Simulation summary

## hydrogenated amorphous silicon carbonitride (SiCN:H) with 21% H (modelled as Si46N32C26H28), reaction Si-H + HCl → Si-Cl + H2 of one molecule with one Si-H bond, at one 1.5 Å bond picked as typical, with the attacked Si bonded to H at 1.50, C at 1.82, C at 1.84 and C at 1.88 Å, and the leaving H to 1 Si, at the transition state
r2SCAN+rVV10 results
remark: the glass is a bond-switching model; other bonds change too
imaginary frequency (rest of the glass fixed): 413 cm^-1
Si···H separation of the attacked centre and the leaving atom: 1.87 Å
interatomic distance from the attacked Si center to the Cl of the reacting molecule: 3.19 Å
distance d(Cl–H) between the molecule's Cl and the H being transferred: 1.85 Å
distance of the transferred hydrogen atom from the leaving hydrogen atom: 0.83 Å

## Si$_{40}$O$_{70}$ model of amorphous SiOₓ with x = 1.75, reaction Si-Si + HBr → Si-Br + H-Si of one molecule with one Si-Si bond, at one 2.3 Å bond picked for a low product, with the attacked Si bonded to 3 O and 1 Si, and the leaving Si to 3 O and 1 Si at angles of 110°, 110° and 111° to the bond, at the transition state
r2SCAN+rVV10 results
remark: the glass is a bond-switching model; other bonds change too
imaginary frequency (rest of the glass fixed): 788 cm^-1
Si–Si distance between the attacked center and the leaving atom: 2.51 Å
interatomic distance from the attacked Si center to the Br of the reacting molecule: 2.63 Å
distance d(Br–H) between the molecule's Br and the H being transferred: 1.82 Å
distance between the leaving Si and the transferred H: 1.89 Å

## amorphous SiO2 of low density, reaction Si-O + H2 → Si-H + H-O of one molecule with one Si-O bond, at one 1.61 Å bond picked as typical, with the attacked Si bonded to 4 O, and the leaving O to 2 Si at an angle of 125° to the bond, at the transition state
r2SCAN+rVV10 results
remark: the glass is a bond-switching model; leaves out any barrier to the bond's final parting
imaginary frequency (rest of the glass fixed): 1057 cm^-1
Si···O separation of the attacked centre and the leaving atom: 1.77 Å
Si–H distance (attacked atom to the molecule's attacking atom): 1.63 Å
H–H separation between the attacking and transferring atoms of the molecule: 1.18 Å
distance between the leaving O and the transferred H: 1.13 Å

## BPSG with an atomic ratio B:P:Si = 3:2:14 (modeled as Si$_{28}$B$_{6}$P$_{4}$O$_{75}$), reaction P=O + HCl → P(Cl)-OH of one molecule with one P=O bond, at one 1.45 Å bond picked for a low transition state and for a low product, with the attacked P bonded to 4 O, and the double bond's O to 1 P, at the transition state
r2SCAN+rVV10 results
remark: the glass is a bond-switching model
imaginary frequency (rest of the glass fixed): 574 cm^-1
r(P···O), attacked P to double-bond O: 1.57 Å
interatomic distance from the attacked P center to the Cl of the reacting molecule: 2.29 Å
distance d(Cl–H) between the molecule's Cl and the H being transferred: 3.23 Å
length from the double bond's O to the transferred H: 0.97 Å

## hydrogenated amorphous silicon carbide (SiC:H) with 42% H (modelled as Si40C44H60), reaction Si-C + HCl → Si-Cl + H-C of one molecule with one Si-C bond, at one 1.88 Å bond picked for a low transition state, with the attacked Si bonded to 3 C and 1 Si, and the leaving C to 2 H and 2 Si at angles of 111°, 111° and 112° to the bond, at the transition state
r2SCAN+rVV10 results
remark: the glass is a bond-switching model
imaginary frequency (rest of the glass fixed): 202 cm^-1
Si···C separation of the attacked centre and the leaving atom: 2.23 Å
interatomic distance from the attacked Si center to the Cl of the reacting molecule: 3.09 Å
distance d(Cl–H) between the molecule's Cl and the H being transferred: 1.87 Å
distance between the leaving C and the transferred H: 1.23 Å

## hydrogenated amorphous silicon (a-Si:H) containing 10% hydrogen (H$_{12}$Si$_{108}$ supercell), reaction Si-H + HCl → Si-Cl + H2 of one molecule with one Si-H bond, at one 1.5 Å bond picked for a low product, with the attacked Si bonded to 1 H and 3 Si, and the leaving H to 1 Si, at the transition state
r2SCAN+rVV10 results
remark: a learned potential made the glass
imaginary frequency (rest of the glass fixed): 600 cm^-1
Si···H separation of the attacked centre and the leaving atom: 1.77 Å
interatomic distance from the attacked Si center to the Cl of the reacting molecule: 2.94 Å
distance d(Cl–H) between the molecule's Cl and the H being transferred: 1.75 Å
distance of the transferred hydrogen atom from the leaving hydrogen atom: 0.87 Å

## amorphous phase of WO$_{3}$, reaction W-O + H2 → W-H + H-O of one molecule with one W-O bond, at one 1.7 Å bond picked for a low product, with the attacked W bonded to 4 O, and the leaving O to 1 W, at the transition state
r2SCAN+rVV10 results
remark: a learned potential made the glass; its cells are open ones, with large voids; reducing the cations instead may be far more favourable; the attacked bond doesn't fully break
imaginary frequency (rest of the glass fixed): 1384 cm^-1
W···O separation of the attacked centre and the leaving atom: 1.81 Å
W–H distance (attacked atom to the molecule's attacking atom): 1.87 Å
H–H separation between the attacking and transferring atoms of the molecule: 1.20 Å
distance between the leaving O and the transferred H: 1.18 Å

## phosphosilicate glass with one P to eight Si (modelled as Si32P4O74), reaction P-O + CH3OH → P-OCH3 + H-O of one molecule with one P-O bond, at one 1.59 Å bond picked for a low product, with the attacked P bonded to 4 O, and the leaving O to 2 P at an angle of 132° to the bond, at the transition state
r2SCAN+rVV10 results
remark: the glass is a bond-switching model; the highest of 2 saddles; the H passes by way of another atom; a higher saddle may lie on the way
imaginary frequency (rest of the glass fixed): 1028 cm^-1
P···O separation of the attacked centre and the leaving atom: 1.61 Å
interatomic distance from the attacked P center to the O of the reacting molecule: 1.94 Å
distance d(O–H) between the molecule's O and the H being transferred: 1.21 Å
distance between the leaving O and the transferred H: 2.91 Å

## amorphous phase of Y$_{2}$Si$_{2}$O$_{7}$, reaction Y-O + NH3 → Y-NH2 + H-O of one molecule with one Y-O bond, saddle point, typical Y–O bond of 2.3 Å (attacked Y: 7 O, leaving O: 4 Y at 98°, 105°, 125° to the bond)
r2SCAN+rVV10 results
remark: a learned potential made the glass; other bonds change too; the attacked bond doesn't fully break
imaginary frequency (rest of the glass fixed): 1184 cm^-1
Y···O separation of the attacked centre and the leaving atom: 2.28 Å
interatomic distance from the attacked Y center to the N of the reacting molecule: 2.38 Å
distance d(N–H) between the molecule's N and the H being transferred: 1.37 Å
distance between the leaving O and the transferred H: 1.23 Å

## amorphous phase of TiO$_{2}$, reaction Ti-O + H2S → Ti-SH + H-O of one molecule with one Ti-O bond, in the transition state of attack at Ti bonded to 6 O, leaving O bonded to 3 Ti at 94° and 131° to the reacting bond, a single 1.88 Å bond selected for low TS energy
r2SCAN+rVV10 results
remark: a learned potential made the glass; other bonds change too; the attacked bond doesn't fully break; a higher saddle may lie on the way
imaginary frequency (rest of the glass fixed): 659 cm^-1
Ti···O separation of the attacked centre and the leaving atom: 2.07 Å
interatomic distance from the attacked Ti center to the S of the reacting molecule: 2.58 Å
distance d(S–H) between the molecule's S and the H being transferred: 1.55 Å
distance between the leaving O and the transferred H: 1.24 Å

## OSG network (SiCOH) of composition Si$_{22}$C$_{22}$O$_{33}$H$_{66}$ with as many CH3 groups as silicon atoms, reaction Si-CH3 + CH3OH → Si-OCH3 + CH4 of one molecule with one Si-CH3 bond, at one 1.85 Å bond picked for a low product, with the attacked Si bonded to 3 O and 1 C, and the leaving C to 3 H and 1 Si at angles of 111°, 111° and 112° to the bond, at the transition state
r2SCAN+rVV10 results
remark: the glass is a bond-switching model
imaginary frequency (rest of the glass fixed): 1130 cm^-1
Si···C separation of the attacked centre and the leaving atom: 2.17 Å
interatomic distance from the attacked Si center to the O of the reacting molecule: 1.79 Å
distance d(O–H) between the molecule's O and the H being transferred: 1.11 Å
distance between the leaving C and the transferred H: 1.50 Å

## amorphous phase of La$_{2}$Si$_{2}$O$_{7}$, reaction Si-O + NH3 → Si-NH2 + H-O of one molecule with one Si-O bond, at the TS, attacked Si[4O] on a representative 1.61 Å bond, leaving O[1Si, 2La] at 95° and 139° to the bond
r2SCAN+rVV10 results
remark: a learned potential made the glass; other bonds change too; the attacked bond doesn't fully break
imaginary frequency (rest of the glass fixed): 721 cm^-1
Si···O separation of the attacked centre and the leaving atom: 1.72 Å
interatomic distance from the attacked Si center to the N of the reacting molecule: 2.13 Å
distance d(N–H) between the molecule's N and the H being transferred: 1.44 Å
distance between the leaving O and the transferred H: 1.10 Å

## amorphous phase of GeSe, reaction Ge-Ge + H2O → Ge-OH + H-Ge of one molecule with one Ge-Ge bond, at one 2.65 Å bond picked for a low transition state, with the attacked Ge bonded to 2 Se and 2 Ge, and the leaving Ge to 2 Se and 2 Ge at angles of 99°, 108° and 140° to the bond, at the transition state
r2SCAN+rVV10 results
remark: a learned potential made the glass; the highest of 2 saddles
imaginary frequency (rest of the glass fixed): 94 cm^-1
Ge–Ge distance between the attacked center and the leaving atom: 3.39 Å
interatomic distance from the attacked Ge center to the O of the reacting molecule: 2.27 Å
distance d(O–H) between the molecule's O and the H being transferred: 0.99 Å
distance between the leaving Ge and the transferred H: 2.04 Å

## amorphous phase of GeSe$_{2}$, reaction Ge-Se + H2S → Ge-SH + H-Se of one molecule with one Ge-Se bond, transition state for attack on a representative 2.36 Å Ge–Se bond, attacked Ge coordinated by 4 Se, leaving Se by 2 Ge at 102° to that bond
r2SCAN+rVV10 results
remark: a learned potential made the glass
imaginary frequency (rest of the glass fixed): 136 cm^-1
Ge···Se separation of the attacked centre and the leaving atom: 2.84 Å
interatomic distance from the attacked Ge center to the S of the reacting molecule: 2.36 Å
distance d(S–H) between the molecule's S and the H being transferred: 1.45 Å
distance between the leaving Se and the transferred H: 2.01 Å

## amorphous phase of La$_{2}$O$_{3}$, reaction La-O + NH3 → La-NH2 + H-O of one molecule with one La-O bond, saddle point, typical La–O bond of 2.34 Å (attacked La: 7 O, leaving O: 4 La at 96°, 102°, 102° to the bond)
r2SCAN+rVV10 results
remark: a learned potential made the glass; other bonds change too; the attacked bond doesn't fully break; a higher saddle may lie on the way
imaginary frequency (rest of the glass fixed): 581 cm^-1
La···O separation of the attacked centre and the leaving atom: 2.35 Å
interatomic distance from the attacked La center to the N of the reacting molecule: 2.96 Å
distance d(N–H) between the molecule's N and the H being transferred: 1.47 Å
distance between the leaving O and the transferred H: 1.14 Å

## Si$_{52}$N$_{56}$H$_{16}$ model of Si-rich a-SiN:H with 13% hydrogen content, reaction Si-H + HCl → Si-Cl + H2 of one molecule with one Si-H bond, at one 1.48 Å bond picked as typical, with the attacked Si bonded to 1 H and 3 N, and the leaving H to 1 Si, at the transition state
r2SCAN+rVV10 results
remark: the glass is a bond-switching model
imaginary frequency (rest of the glass fixed): 562 cm^-1
Si···H separation of the attacked centre and the leaving atom: 1.74 Å
interatomic distance from the attacked Si center to the Cl of the reacting molecule: 2.73 Å
distance d(Cl–H) between the molecule's Cl and the H being transferred: 1.76 Å
distance of the transferred hydrogen atom from the leaving hydrogen atom: 0.86 Å